DFT results

BaSn4 (space group Cmcm, no. 63)
functional: r²SCAN
formation energy: -0.32 eV/atom

CdO4Sc2 (space group Cmcm, no. 63)
functional: r²SCAN
volume: 11.7 Å³/atom

(101)-oriented Fe2NiPd surface (space group P4/mmm, no. 123)
functional: r²SCAN
surface energy: 2.21 J/m2

RaSnF6 (space group R-3), (10-10) surface
functional: r²SCAN
surface energy: 0.35 J/m2

copper(II) niobate (CuNb2O6) (space group I222, no. 23), temperature: 300
functional: Boltzmann equation in the hybrid HSE06
mean width of the phonons, as a share of their frequency, in HSE06 at 300 K: 2.0 %
share of the lattice thermal conductivity that is tunnelling between modes at 300 K by the Boltzmann equation in HSE06: 9.37 %

Co3Ge3RhSn3Te6 (space group R-3, no. 148)
functional: r²SCAN
volume: 22.8 Å³/atom

Cs3CuSe4Si (space group Cm, no. 8)
functional: DD-r²SCANH with spin-orbit coupling
excess of the least direct gap over the band gap by DD-r2SCANH: 0.00 eV

Hf3N2O3 (space group R-3m, no. 166)
functional: HSE
calculated least direct gap: 4.07 eV
density: 11.05 g/cm³
energy above competing phases: 215 meV/atom

IrOsRe8 (space group Amm2, no. 38)
functional: r²SCAN
net magnetic moment: 0.00 μB/atom

GaKO7V2 (space group P2_1/c, no. 14)
functional: r²SCAN+U
density: 3.26 g/cm³
energy above competing phases: 5 meV/atom

Ac2HO2P (space group Imm2, no. 44)
functional: r²SCAN+D4 with the gap of HSE06, with independent particles
film's extinction coefficient k at 193 nm: 1.71
film's refractive index n at 193 nm: 1.78

B2S4W (space group P-3m1, no. 164), temperature: 300
functional: Boltzmann equation in r²SCAN+rVV10
mean lattice thermal conductivity at 300 K by the Boltzmann equation in r2SCAN: 131.21 W/(m K)
mean width of the phonons, as a share of their frequency, in r2SCAN with dispersion forces at 300 K: 0.2 %
share of the lattice thermal conductivity that is tunnelling between modes at 300 K by the Boltzmann equation in r2SCAN: 0.00 %

Ta2O3Br3 (space group Amm2), gap: G0W0, wavelength: 589, thickness: 500
functional: r²SCAN with independent particles and G0W0's gap, at 589 nm
refractive index at 589 nm, if that lies below the direct gap: 1.95
birefringence at 589 nm, if that lies below the direct gap: 0.185

1T-niobium(IV) selenide (space group P-3m1, no. 164)
functional: r²SCAN+rVV10
calculated band gap: 0.00 eV
experiment: NbSe2 (2H, P63/mmc): band gap 0 eV (a metal, no gap)

SbO2 (space group Fd-3m)
functional: r²SCAN+rVV10
plasma frequency along a: 0.48 eV
plasma frequency along b: 0.48 eV
plasma frequency along c: 0.48 eV
highest plasma frequency of any direction: 0.48 eV

CoO4RhZn (space group Imma, no. 74)
functional: DD-r²SCANH with spin-orbit coupling
excess of the least direct gap over the band gap by DD-r2SCANH: 0.00 eV

Cs3Bi (space group Fm-3m)
functional: r²SCAN+rVV10
shear modulus: 5 GPa
Young's modulus: 14 GPa

CN4NbTi4 (space group I4/mmm, no. 139)
functional: r²SCAN
bulk modulus: 298 GPa

C3Nb2Zr (space group P6_3/mmc, no. 194)
functional: anisotropic Eliashberg theory in r²SCAN
superconducting temperature by anisotropic Eliashberg theory in r2SCAN: 5.8 K

(0001)-oriented AsMo2Si surface (space group P-6m2, no. 187)
functional: r²SCAN
surface energy: 2.23 J/m2

Sr3LaAgMn2O9 (space group P321), double counting: following, kelvin: 600
functional: r²SCAN+DMFT at 600 K, paramagnetic
paramagnet's gap by DMFT: 2.2 eV
paramagnet's largest lasting local moment along one axis by DMFT: 2.91 μB
largest instantaneous local moment along one axis by DMFT: 3.11 μB

As4Ga3Ge5KLa2O2 (space group Pm, no. 6)
functional: HSE
calculated band gap: 0.69 eV

ordered Ge0.75Si0.25O2 (space group Immm, no. 71)
functional: HSEsol
calculated least direct gap: 4.77 eV
density: 5.94 g/cm³
energy above competing phases: 38 meV/atom

CaGe5P6Se18 (space group P1, no. 1)
functional: r²SCAN+rVV10
net magnetic moment: 0.00 μB/atom

CsAlSeS (space group P21/c)
functional: r²SCAN
electronic permittivity by r2SCAN: 3.43

InPSi2 (space group Pmn2_1, no. 31)
functional: DD-RSH-CAM with spin-orbit coupling
calculated excess of the least direct gap over the band gap by DD-RSH-CAM: 0.00 eV

As4Ca3Cu2Mg2 (space group P-3m1, no. 164)
functional: strained cells' levels (r²SCAN, without spin-orbit coupling)
electrons' deformation potential: 2.5 eV

CaCl2-type platinum(IV) oxide
functional: r²SCAN with the gap of HSE06, with independent particles
film's extinction coefficient k at 365 nm: 1.02
film's refractive index n at 365 nm: 2.67

In3S2 (space group C2/m, no. 12), temperature: 300
functional: Boltzmann equation in r²SCAN
mean lattice thermal conductivity at 300 K by the Boltzmann equation in r2SCAN: 0.58 W/(m K)
lattice thermal conductivity in its worst direction at 300 K by the Boltzmann equation in r2SCAN: 0.39 W/(m K)
ratio of the best direction's lattice thermal conductivity to the worst's at 300 K by the Boltzmann equation in r2SCAN: 1.99
mean width of the phonons, as a share of their frequency, at 300 K by the Boltzmann equation in r2SCAN: 6.42 %
share of the lattice thermal conductivity that is tunnelling between modes at 300 K by the Boltzmann equation in r2SCAN: 22.84 %

La3Nb3O14Sr2 (space group C2, no. 5)
functional: r²SCAN
formation energy: -3.38 eV/atom

antiperovskite NNi3Zn
functional: r²SCAN
volume: 10.3 Å³/atom

MnZrB2O6 (space group R-3), temperature: 300
functional: Boltzmann equation in PET-OMat, on a structure that the potential relaxed and DFT didn't
mean lattice thermal conductivity at 300 K by the Boltzmann equation in a learned potential: 5.34 W/(m K)
lattice thermal conductivity in its best direction at 300 K by the Boltzmann equation in a learned potential: 5.64 W/(m K)
lattice thermal conductivity in its worst direction at 300 K by the Boltzmann equation in a learned potential: 4.75 W/(m K)
ratio of the best direction's lattice thermal conductivity to the worst's at 300 K by the Boltzmann equation in a learned potential: 1.19
mean lattice thermal conductivity with one isotope of each element at 300 K by the Boltzmann equation in a learned potential: 5.46 W/(m K)
mean width of the phonons, as a share of their frequency, at 300 K by the Boltzmann equation in a learned potential: 1.93 %